Computed values

Crystal	Symmetry	Functional	Remark	net magnetic moment μ [μB per atom]
nickel tin oxide (NiSnO2)	P6_3/mmc	DFT-PBEsol	not the ground state	0.3